DFT-r2SCAN predicts that LaY2Mg [P4/mmm] has a resistivity times mean free path along worst axis of 103 ×10⁻¹⁶ Ω m². DFT-r2SCAN predicts that Sc5Mg4Cu [P4/mmm] has a resistivity times mean free path along worst axis of 16.7 ×10⁻¹⁶ Ω m² and a spin polarisation of current of -1 %. DFT-r2SCAN predicts that Nb2Fe3Ni [P63/mmc] has a resistivity times mean free path along worst axis of 41.5 ×10⁻¹⁶ Ω m². DFT-r2SCAN gives La2Co3RhAs4 [P-4m2] a resistivity times mean free path along worst axis of 43.9 ×10⁻¹⁶ Ω m². DFT-r2SCAN gives CaCuAu4Ga2 [R-3m] a resistivity times mean free path along worst axis of 24.6 ×10⁻¹⁶ Ω m². DFT-r2SCAN predicts that La2Sc3Ge4 [P21/c] has a resistivity times mean free path along worst axis of 49.7 ×10⁻¹⁶ Ω m². DFT-r2SCAN gives TaNi14Zn [P4/mmm] a resistivity times mean free path along worst axis of 17.1 ×10⁻¹⁶ Ω m² and a spin polarisation of current of 42 %. DFT-r2SCAN predicts that Sc3ZrCo2 [Pmc21] has a resistivity times mean free path along worst axis of 36.4 ×10⁻¹⁶ Ω m². DFT-r2SCAN gives Mn2CoB2 [Cmmm] a resistivity times mean free path along worst axis of 13.0 ×10⁻¹⁶ Ω m² and a spin polarisation of current of 59 %. DFT-r2SCAN predicts that Y2Cu3Au [Fmmm] has a resistivity times mean free path along worst axis of 17.7 ×10⁻¹⁶ Ω m². DFT-r2SCAN predicts that RhAl2 [I4/mmm] has a resistivity times mean free path along worst axis of 18.0 ×10⁻¹⁶ Ω m². DFT-r2SCAN predicts that Ni13Ga9 [C2/m] has a resistivity times mean free path along worst axis of 27.0 ×10⁻¹⁶ Ω m². DFT-r2SCAN gives SrPt4Ga2Al [R-3m] a resistivity times mean free path along worst axis of 33.2 ×10⁻¹⁶ Ω m². DFT-r2SCAN predicts that Rb2Au2Pb [C2/c] has a resistivity times mean free path along worst axis of 80.1 ×10⁻¹⁶ Ω m². DFT-r2SCAN gives Mg4Ni2In3 [C2/m] a resistivity times mean free path along worst axis of 24.1 ×10⁻¹⁶ Ω m². DFT-r2SCAN gives Ti2V5Mo4 [C2/m] a resistivity times mean free path along worst axis of 10.6 ×10⁻¹⁶ Ω m².